Calculated properties

GaScO3 [C2/m]
functional: DFT-PBEsol
remark: doubtful
hole mass (harmonic mean over directions): 2.005 m_e

Mg2Cd2S3Se [Cmmm], -1% biaxial strain in the (010) plane
functional: DFT-PBE
lowest optical phonon at the zone centre (negative if imaginary): 56.07 cm⁻¹

Ni2CoFe2 [I4mm]
functional: EAM (force field)
elastic constant C44: 111.4 GPa
Poisson's ratio (Hill average): 0.338
longitudinal speed of sound in a polycrystal: 5.084 km/s
transverse speed of sound in a polycrystal: 2.514 km/s
elastic Debye temperature: 375.1 K

Cd4Te3S [Cm]
functional: DFT (LDA)
formation energy: -0.41 eV/atom

W5V5Si6 [Cm]
functional: DFT-PBE
lattice constant a: 13.41 Å
lattice constant b: 4.951 Å
lattice constant c: 9.467 Å
β of the conventional cell: 134.8 °

ScGe2SbTe5 [P3m1]
functional: DFT-PBEsol
hole mass (harmonic mean over directions): 0.119 m_e

AgAuPt2 [P2/m], under biaxial strain of +0.75% in the (001) plane
functional: EAM (force field)
volume: 15.7 Å³/atom

Co6HfZr2Si6 [C2/m], -0.8% biaxial strain in the (001) plane
functional: DFT-PBEsol
density of states within about 0.4 eV of the Fermi level: 0.549 states/eV per atom
energy relative to the unstrained cell: 2.145 meV/atom
mean in-plane stress, positive in tension: -3.353 GPa

Al3P2As [P3m1]
functional: DFT (LDA)
elastic constant C13: 42.85 GPa
elastic constant C33: 165.3 GPa
elastic constant C44: 41.39 GPa
Poisson's ratio (Hill average): 0.263
Vickers hardness (empirical estimate): 7.106 GPa
longitudinal speed of sound in a polycrystal: 7.099 km/s

NiCo2Ge [Fm-3m]
functional: DFT-r2SCAN
remark: doubtful
formation energy: -0.07 eV/atom

NiRuSi4 [R-3m], P = 12 GPa
functional: DFT-PBE
density of states within about 0.2 eV of the Fermi level: 0.336 states/eV per atom

W5Ta [P2/m]
functional: RPBE
density of states within about 0.2 eV of the Fermi level: 0.361 states/eV per atom

GaB2As3 [Imm2], +0.5% biaxial strain in the (001) plane
functional: DFT-PBE
hole mass (harmonic mean over directions): 0.199 m_e
energy relative to the unstrained cell: 0.542 meV/atom
mean in-plane stress, positive in tension: 1.028 GPa

B4N3P [Cm], under biaxial strain of -0.75% in the (001) plane
functional: DFT-PBEsol
electron effective mass: 0.43 m_e

Al5YN6 [P4/mmm]
functional: DFT-PBEsol
electron effective mass: 0.14 m_e

NbTa2N3 [P-6m2]
functional: DFT-PBEsol
density: 12.97 g/cm³
mean distance to the nearest neighbour: 2.213 Å
lattice constant a: 2.895 Å
lattice constant c: 17.53 Å

Hf2TiGeO8 [Cm]
functional: DFT-r2SCAN
electron effective mass: 5.51 m_e

CoIr3 [Cmmm], under biaxial strain of +0.75% in the (001) plane
functional: DFT-PBEsol
longest distance from Co to its first shell of neighbours: 2.674 Å
strain normal to the (001) plane: -0.394 %

Nb3Co3Ge2Si [P-62m]
functional: DFT-PBEsol
calculated band gap: 0.00 eV

AlB7N8 [P-6m2], P = 6 GPa
functional: optB88-vdW
electron effective mass: 0.46 m_e

MoSe2, sheet, -0.5% biaxial strain in its plane
functional: DFT-PBEsol
lowest optical phonon at the zone centre (negative if imaginary): 168.3 cm⁻¹

W2GeSi3 [Amm2], under biaxial strain of -0.8% in the (001) plane
functional: PET-OMat-S (machine-learned potential)
volume: 13.9 Å³/atom

hafnium zirconate (HfZrO4) [Pc], under biaxial strain of -0.8% in the (001) plane
functional: CHGNet 0.3.0 (machine-learned potential)
energy relative to the unstrained cell: 1.546 meV/atom
mean in-plane stress, positive in tension: -2.759 GPa

ZnCd2S2Se [Imm2]
functional: DFT-PBEsol
calculated band gap: 1.03 eV